Computed values

Crystal & Symmetry & Case & Functional & Result \\
\hline
Sc$_{2}$ZnO$_{4}$ & R3m & - & DFT-PBEsol & minimum optical phonon frequency ω$_{min}$ at the Γ point (imaginary modes negative) 91.51 cm^-1 \\
Ir$_{3}$Pb$_{2}$Al & P4/mmm & - & PET-OMAD-S (machine-learned potential) & minimum optical phonon frequency ω$_{min}$ at the Γ point (imaginary modes negative) 25.69 cm^-1 \\
Cs2SiCl5Br & I4mm & - & DFT (r2SCAN) & minimum optical phonon frequency ω$_{min}$ at the Γ point (imaginary modes negative) 50.31 cm^-1; average electronic part of the relative permittivity 2.713; mean long-wavelength refractive index 1.647; Δn (n$_{e}$ − n$_{o}$) 0.014 \\
Ni$_{5}$Al$_{3}$ & Cmmm & +2% biaxial strain in the (010) plane & DFT (r2SCAN) & minimum optical phonon frequency ω$_{min}$ at the Γ point (imaginary modes negative) 114.9 cm^-1 \\